DFT results

We ran r2SCAN on a Ga atom (bonded to 4 O; 3.58 Å from the defect) at an O vacancy holding one H (charge +1; as H on metal; the missing O was bonded to 1 Ga and 3 Zn; nearest metals Ga at 1.9 Å, Zn at 2.1 Å, Zn at 2.7 Å, Zn at 3.3 Å and Zn at 3.4 Å) in amorphous InGaZnO4 with a low mass density of 5.53 g cm⁻³ (remark: not checked against measurements; a learned potential made the glass; without the cell's charged background, about 0.2 eV higher per unit of positive charge; with the core hole its sign may differ) and found that its initial-state Ga 1s binding-energy shift (relative to its element's mean in the defect-free film) is 0.08 eV and its initial-state Ga 1s binding-energy shift (relative to the same atom without the defect) is 0.09 eV.